Within LDA, Al₂Cd₂Se₅ [P-3m1] (remark: doubtful) is found to have a hole mass (harmonic mean over directions) of 0.608 m_e.
Within r2SCAN, La3NOS2 [C2/m] (remark: doubtful) is found to have a hole mass (harmonic mean over directions) of 3.166 m_e.
Mg₂Be₂Se₃S [Cm] was studied in r2SCAN (remark: doubtful), where its hole mass (harmonic mean over directions) equals 0.557 m_e.
Zn₄S₂SeTe [P3m1] was studied in revTPSS, where its hole mass (harmonic mean over directions) equals 0.289 m_e.
Within r2SCAN, MgCd5S2Te4 [P3m1] is found to have a hole mass (harmonic mean over directions) of 0.320 m_e.
Within r2SCAN+rVV10, SnPdLuLi [F-43m] is found to have a hole mass (harmonic mean over directions) of 0.211 m_e.
Within LDA, TiLi₂Cs₂Te₄ [C222] is found to have a hole mass (harmonic mean over directions) of 0.558 m_e.
Within r2SCAN, GaAl2AsP2 [Cm] is found to have a hole mass (harmonic mean over directions) of 0.315 m_e.
AlLi₂BSe₄ [I-4] was studied in r2SCAN, where its hole mass (harmonic mean over directions) equals 0.479 m_e.
Within optB88-vdW, AgCaSeCl [R-3m] (remark: doubtful: it relaxed to a cell whose proportions differ from the given one's by over 8%) is found to have a hole mass (harmonic mean over directions) of 0.773 m_e, a shear modulus (Hill average) of 16.57 GPa, a Young's modulus (Hill average) of 44.15 GPa, an elastic constant C11 of 77.08 GPa and an elastic constant C12 of 44.46 GPa.
Within PBEsol, Cs₃AsO₄ [P6₃] (remark: doubtful) is found to have a hole mass (harmonic mean over directions) of 4.917 m_e.
Within PBEsol, SnGe₄S₂Te₃ [Cm] is found to have a hole mass (harmonic mean over directions) of 0.095 m_e.
Na2AgAsTe4 [I-4] was studied in r2SCAN (remark: doubtful), where its hole mass (harmonic mean over directions) equals 1.496 m_e.
Al₂ScN₃ [Imm2] was studied in r2SCAN, where its hole mass (harmonic mean over directions) equals 2.146 m_e.
Within revTPSS, CdMg₅TeS₂Se₃ [Pmm2] is found to have a hole mass (harmonic mean over directions) of 0.393 m_e.
InLaSe₂ [P2₁] was studied in r2SCAN+D3(BJ), where its hole mass (harmonic mean over directions) equals 0.353 m_e.